Calculated properties

Q: What does RPBE on rescaled r²SCAN geometries give for a substrate-free layer, 1.86 nm thick, parallel to the (100) plane of nickel monoaluminide (NiAl) in Pm-3m, #221 (13 atomic layers thick, Al-terminated top and bottom, current in the [011] direction at 300 K) (remark: not checked against measurements)?
A: The ballistic-limit G/W is 24.6 G₀/nm, the area-normalized ballistic conductance is 1.00 ×10¹⁵ S/m², the ballistic conductance per area normalized to the bulk value is 1.01 and the relative conductivity σ/σ<sub>bulk</sub> (constant-τ approximation, same τ for both) is 0.964.

Q: What does r²SCAN+rVV10 give for (Dy, Ta) co-doped anatase TiO<sub>2</sub> (1 Dy_Ti + 1 Ta_Ti in 8 f.u.) (most stable arrangement identified, P1 cell fully relaxed at 0 GPa) (remark: not checked against measurements)?
A: The Dy-site ECoN is 5.8, the largest deviation of Dy from its ideal lattice site is 0.07 Å, the average Ta–ligand bond length is 1.972 Å, the minimum bond length around Ta is 1.920 Å, the Ta-site ECoN is 5.9 and the largest deviation of Ta from its ideal lattice site is 0.14 Å.

Task: estimate the B2GP-PLYP-D3(BJ)//ωB97X-D3(BJ) result for the gas-phase bond fission of GeHF<sub>2</sub>Cl yielding GeHF<sub>2</sub> + Cl (remark: not checked against measurements).
Answer: energy required to break the bond at T = 0 K 4.09 eV

Task: estimate the r2SCAN meta-GGA result for an O atom (neighbours Ga at 1.84 Å (which has 4 O), Ga at 1.86 Å (4 O), In at 2.39 Å (4 O); 4.26 Å from the defect) at an O vacancy holding one H (charge 0; as H on metal; the missing O was bonded to 3 Ga; nearest metals Ga at 1.8 Å, Ga at 1.8 Å, Ga at 2.4 Å, Ga at 3.4 Å and Ga at 3.5 Å) in indium gallium oxide (amorphous, 1 In per 5 Ga) (remark: not checked against measurements; a learned potential made the glass; this form is never the stable one in HSE06).
Answer: ¹⁷O Fermi contact term -94.0 MHz, smallest-magnitude ¹⁷O A-tensor principal component -84.0 MHz, principal ¹⁷O hyperfine coupling constant of intermediate magnitude -84.0 MHz and oxygen-17 principal hyperfine parameter A of largest magnitude -114 MHz

Task: estimate the HSE06 on r²SCAN geometries result for an O atom (bonded to 2 Ga and 1 Zn; 3.94 Å from the defect) at an O vacancy holding two H (charge +2; as one H on metal and a hydroxyl; the missing O was bonded to 3 In and 1 Zn; nearest metals In at 1.8 Å, Zn at 2.0 Å, In at 2.4 Å, In at 2.6 Å and Ga at 3.5 Å) in InGaZnO<sub>4</sub> in the amorphous phase (remark: such values missed their lab check; a learned potential made the glass; includes a lasting rearrangement of the glass).
Answer: C_Q(¹⁷O) 6.00 MHz

Q: What does r²SCAN + transition-state theory with r²SCAN vibrations give for ruthenium monoaluminide (RuAl) in Pm-3m, #221 (no deviation from stoichiometry) (remark: this method missed its lab check on diffusion in compounds; uses lower magnetic states in which it wasn't relaxed; a lower path may exist)?
A: The E<sub>a</sub> of the net-transport (non-tracer) diffusivity of Al at 300 °C is 4.67 eV, the lg D of Al at 100 °C, mass-transport diffusivity rather than tracer diffusivity, D in cm² s⁻¹ is -63.4, the lg D of Al at 300 °C, mass-transport diffusivity rather than tracer diffusivity, D in cm² s⁻¹ is -41.4, the lg D of Al at 400 °C, mass-transport diffusivity rather than tracer diffusivity, D in cm² s⁻¹ is -35.3, the frequency factor D<sub>0</sub> for net Al transport (not the tracer value) is 0.5 cm²/s and the activation volume ΔV* of the net-transport diffusion coefficient of Al (not the tracer coefficient) is 1.35 atomic volumes.

Q: What does HSE06 ΔSCF on r²SCAN+rVV10 geometries give for a Hf atom (in C3H8HfN; bonded to N, and to 3 O of the surface) of the adsorbed product of the step O-H* + (O)2Hf(NEtMe)2* → (O)3Hf(NEtMe)* + HNEtMe (earlier: Hf(NEtMe)4 binds at O-H and loses NEtMe as HNEtMe, then the grafted group loses NEtMe as HNEtMe to another O-H) on α-Al<sub>2</sub>O<sub>3</sub> (0001) (hydroxylated, bridging OH: 15.3 nm⁻²) (at a coverage of 0.73/nm²) (remark: its lab check passed, but had no case like this; its calibration, in a metal, may not carry over; the product may have lower forms; less sure for a transition metal in a compound)?
A: The Hf 4f7/2 core-electron binding energy (CEBE) from the adsorbate-free substrate's vacuum level on a scale anchored to one measured line is 19.59 eV.

Q: What does DFT (PBEsol) give for P hopping between interstitial positions in wurtzite aluminium nitride in P6<sub>3</sub>mc, #186 (path: the lowest for long-range travel, charge -1) (remark: not checked against measurements)?
A: The lowest principal value of the migration dipole tensor, P<sub>saddle</sub> − ⟨P<sub>ground</sub>⟩ with the ground state averaged over its orientations (positive when it dilates the lattice) is -5.0 eV, the intermediate principal value of the saddle-point elastic dipole tensor relative to the orientation-averaged ground state (positive = expansive) is -4.5 eV and the largest principal value of the saddle-point elastic dipole tensor relative to the orientationally averaged ground-state dipole tensor (positive for lattice expansion) is 12.2 eV.

Task: estimate the r²SCAN+rVV10 result for a shorted capacitor of polar (Pca21) Hf0.5Zr0.5O2 (111) between Ru(0001) electrodes (6 cation planes thick, ordered alloy, hcp Ru strained to fit the film, abrupt single-domain model, polarization counted from cubic fluorite, with 1/2 N added for each outermost cation at its top interface, polarized toward the top interface) (remark: not checked against measurements).
Answer: zero-field OOP polarization of the mid-film geometry (ref. cubic fluorite) 36.9 μC/cm², electric displacement field (D) at the film midplane 37.9 μC/cm², out-of-plane strain ε<sub>zz</sub> in the middle of the film (vs. bulk at the same in-plane lattice constants) -0.1 % and avg. out-of-plane polar cation–anion offset (bulk) 0.17 Å

Q: What does PBEsol ΔSCF on HSE06 geometries give for a Ga atom (bonded to 3 As at 2.37 to 2.42 Å; 3.3 Å from the defect's centre; 3.9 Å into the In0.5Ga0.5As from the interface) at an As vacancy (charge +3; 1.9 Å into the In0.5Ga0.5As from the interface) in a stack of Al<sub>2</sub>O<sub>3</sub> on the cation-terminated In<sub>0.5</sub>Ga<sub>0.5</sub>As(001) surface (remark: atoms' shifts narrowly missed their lab check; one small model of the interface; the alloy is an ordered stand-in; includes a wider rearrangement of the stack; a bond of the stack has broken)?
A: The ΔE<sub>B</sub>(Ga 2p) relative to the same atom in the defect-free system is 0.74 eV, the Ga 2p ΔBE, initial-state part (with defect minus without, same atom) is 0.88 eV and the final-state contribution to the Ga 2p core-level shift relative to the same atom without the defect is -0.14 eV.

Task: estimate the r2SCAN meta-GGA result for carbon (C) in Fd-3m, #227 (pure shear stress on the (111) plane in the [-1-12] direction).
Answer: strain along the plane normal under 1.4% shear 0.0 %, strain along the plane normal under 3.5% shear 0.1 %, strain along the plane normal under 7% shear 0.2 %, strain along the plane normal under 10.5% shear 0.6 %, strain along the plane normal under 14% shear 1.1 % and strain along the plane normal under 17.5% shear 1.7 %

Q: What does TASK give for H interstitial close to the Si(001)/Si<sub>4</sub>O<sub>5</sub>N<sub>2</sub> interface (d = 0.9 Å into Si from interface 2, N-bonded (1) for q = +1, Si-bonded (1) for q = -1) (remark: one site in one model; shallow levels aren't counted; its depth differs with its charge)?
A: The equilibrium charge state at E<sub>F</sub> = E<sub>VBM</sub> of Si is 1 e and the equilibrium defect charge for the Fermi level at E<sub>C</sub> of Si is -1 e.

Q: What does CCSD(T)//PBE0-D3(BJ) give for the gas-phase reaction WCl4 + SiH4 → WHCl3 + SiH3Cl (remark: not checked against measurements)?
A: The 298 K reaction enthalpy is 18.4 kJ/mol.

Q: What does DFT-LDA give for Ruddlesden-Popper Sr5Ti4O13 ((001) film at -1% biaxial strain, space group Ccce) (remark: not checked against measurements)?
A: The strain energy relative to the unstrained cell is 55.1 meV per formula unit and the in-plane stress (σ<sub>xx</sub> + σ<sub>yy</sub>)/2 (tensile positive) is -3.4 GPa.

Q: What does r²SCAN+rVV10 give for a freestanding (011)-oriented nonpolar Pbcn HfO<sub>2</sub> thin film with a thickness of 8 cation layers (indices in the a, b, c = 4.9, 5.7, 5.2 Å setting, adsorbate-free) (remark: not checked against measurements)?
A: The ECN of cation layer 1 from each surface, averaged over the two sides is 4.5, the ECN of cation layer 2 from each surface, averaged over the two sides is 5.6, the ECN of cation layer 3 from each surface, averaged over the two sides is 5.9 and the ECN of cation layer 4 from each surface, averaged over the two sides is 5.8.

Task: estimate the DD-PBE0 result for interstitial H in amorphous Ga-Zn oxide (Ga:Zn = 1:5) (150-atom sample no. 7, Fermi level at the conduction band minimum, against ½H2) (remark: a learned potential made the glass; not checked against measurements).
Answer: site-minimum formation energy, charge +1 -0.55 eV and formation energy E<sub>f</sub> at the most favorable site for charge -1, with the -1 state restricted to the hydride -0.13 eV

Task: estimate the r²SCAN+rVV10 result for polar orthorhombic (Pca21) Hf<sub>0.5</sub>Zr<sub>0.5</sub>O<sub>2</sub> with Ga on 6.25% of the cation sites and compensating vacancies on 1.56% of the O sites ((001) film, -3% biaxial strain, Hf<sub>15</sub>Zr<sub>15</sub>Ga<sub>2</sub>O<sub>63</sub> SQS cell, homogeneous polarization switching via Pbcm with O crossing the cation planes).
Answer: mean distance moved by the anions relative to the cations 0.723 Å and anion effective charge Z<sub>eff</sub> averaged over its displacement -1.94 e

Task: estimate the HSE06+rVV10 on r²SCAN+rVV10 geometries result for one Na atom on free-standing monolayer 1H-MoTe2 with one Mo vacancy (remark: the same calculation in r2SCAN+rVV10 missed its lab check).
Answer: E<sub>b</sub> at the lowest-energy site, relative to the free atom (positive = bound) 2.04 eV, transition-state energy relative to the isolated atom, for passage through the sheet -0.70 eV, most favorable site energy, adatom on the perfect sheet as reference -0.87 eV and energy at the through-sheet saddle point with respect to an adatom on the defect-free sheet 0.47 eV

Task: estimate the rev-vdW-DF2 result for the reaction SiH2I* → SiHI* + H* on Si-terminated ZrSi2(021) (axes c < a < b) (remark: this method missed its lab check).
Answer: activation energy from the adsorbed reactant 0.48 eV

Q: What does binary-encounter-Bethe (BEB) theory on Hartree-Fock orbitals with an ωB97M-V threshold give for gaseous RuF2 (name: ruthenium difluoride) (remark: not checked against measurements; Hartree-Fock's electronic state may differ from DFT's)?
A: The peak total electron-impact ionisation cross-section is 6.28 Å² and the electron energy at the peak of the ionisation cross section is 108 eV.

Task: estimate the RPBE//rev-vdW-DF2 result for *Al(CH<sub>3</sub>)<sub>3</sub> decomposition to *Al(CH<sub>3</sub>)<sub>2</sub> + *CH<sub>3</sub> over the Al-terminated (001) facet of θ-phase CuAl<sub>2</sub> with acetylacetonate (acac) preadsorbed at 1.6 nm⁻² (1.83 nm² cell, acac: acetylacetonate).
Answer: apparent activation barrier, referenced to the gas-phase reactant 0.41 eV

Task: estimate the HSE06 hybrid DFT result for arsenic atom replacing sulfur in a free-standing 2H-WS<sub>2</sub> monolayer (remark: depends on the cell's size; such values missed their lab check).
Answer: ε(+1/0) − E<sub>v</sub> -0.22 eV, E<sub>c</sub> − ε(+1/0) 2.59 eV and vacuum-referenced (+1/0) charge transition level -6.34 eV

Task: estimate the HSE06 on r²SCAN geometries result for an In atom (bonded to 5 O; to 6 O without the defect; 2.70 Å from the defect) at interstitial H (charge -1; as a hydroxyl; nearest metals In at 2.5 Å, In at 2.6 Å, In at 2.6 Å, In at 2.7 Å and Zn at 3.4 Å) in amorphous mixed oxide of indium, gallium and zinc in the atomic proportions 5:1:3 (remark: such values missed their lab check, which had only other elements; a learned potential made the glass; it may ionize in a larger cell; metals trap two of the electrons, and in HSE06 such forms are almost never as stable as charge +1; includes a lasting rearrangement of the glass).
Answer: ¹¹⁵In NQCC (C_Q) 195 MHz

Q: What does PBE0-D3(BJ)//ωB97X-D3(BJ) give for the gas-phase dissociative electron attachment e⁻ + Rh(NH2)2 → Rh(NH2)⁻ + NH2 (remark: not checked against measurements)?
A: The minimum energy thermochemically required for the reaction at 0 K is 2.09 eV.